Simulation summary

- CO2-III [Cmce], at 8 GPa: DFT (LDA) mean electron mass 1.04 m_e
- C3H5N9 [No. 2], +3% equibiaxial strain in (001), other strain components zero: r2SCAN+D3(BJ)-ATM mean electron mass 2.72 m_e